Computed values

compound & space group & method & remark & result \\
\hline
Pnnm NiSb2(010) grown on R-3m B(01-12) & - & r2SCAN+rVV10 & this method failed a lab check: work of separation & work of separation 2.48 J/m² \\
Cu2Mg3S4 & R-3m & DD-r2SCANH with spin-orbit coupling & - & excess of the least direct gap over the band gap by DD-r2SCANH 0.06 eV \\
Im-3m W(111) on F-43m ZnS(111)A, fit 2 & - & r2SCAN+rVV10 with HSE06 band edges & this method failed a lab check: a barrier's change between two metals on one substrate & electron barrier 0.903 eV; hole barrier 2.50 eV \\
P-421c Pd4Se(100) contact on R-3c InF3(0001), fit 2 & - & r2SCAN+rVV10 with HSE06 band edges & this method failed a lab check: a barrier's change between two metals on one substrate & electron barrier 1.61 eV; hole barrier 4.82 eV \\
Pcca BiGaO3(001) on R-3m Bi2GeTe4(0001) & - & r2SCAN+rVV10 with HSE06 band edges & - & valence offset (film less substrate) -1.79 eV; conduction offset (film less substrate) 0.804 eV \\
Fm-3m CdF2(110)/F-43m GaP(110) heterojunction & - & r2SCAN+rVV10 with HSE06 band edges & - & valence offset (film less substrate) -4.17 eV; conduction offset (film less substrate) -1.16 eV \\
Fd-3m MgCu2(100) grown on Fm-3m MgO(100) & - & r2SCAN+rVV10 & - & shortest distance across 2.17 Å; interface dipole 1.95 eV \\
Pt(001) on MgO(001) (rock salt structure) & - & r2SCAN+rVV10 & - & spacing 2.43 Å \\
F-43m CdTe(110) grown on I41/amd HfSiO4(101) & - & r2SCAN+rVV10 & - & work of separation 0.458 J/m²; shortest distance across 2.35 Å; interface dipole 0.375 eV \\
Fm-3m NaI(100)/Fm-3m KBr(100) heterojunction & - & r2SCAN+rVV10 with HSE06 band edges & - & valence offset (film less substrate) 1.27 eV; conduction offset (film less substrate) 0.224 eV \\
Fm-3m CaF2(111)/P21/c LaVO4(010) heterojunction & - & r2SCAN+rVV10 with HSE06 band edges & - & valence offset (film less substrate) -1.56 eV; conduction offset (film less substrate) 2.81 eV \\
P63/mmc Ta2AlC(0001) on P63mc AlN(0001)A & - & r2SCAN+rVV10 & this method failed a lab check: work of separation & work of separation 4.60 J/m² \\
Fm-3m CdF2(110) on I-42d CuGaS2(101), fit 2 & - & r2SCAN+rVV10 with HSE06 band edges & - & valence offset (film less substrate) -3.98 eV; conduction offset (film less substrate) -0.938 eV \\
Fd-3m NdMg2(111) grown on Fm-3m Be2C(111) & - & r2SCAN+rVV10 & - & shortest distance across 2.41 Å; interface dipole 1.03 eV \\
Fm-3m Pt(111) grown on P63/mmc LaSeF(0001) & - & r2SCAN+rVV10 & - & shortest distance across 2.35 Å; interface dipole 0.448 eV \\
junction between Sr0.5Pb0.5Ti0.25Ge0.75O3 and SrHf0.25Ti0.75O3, strained to SrHf0.25Ti0.75O3 (001) & - & a dielectric-dependent hybrid with spin–orbit coupling & this method failed a lab check: barrier for electrons & electron barrier from the first layer into the second -0.0747 eV \\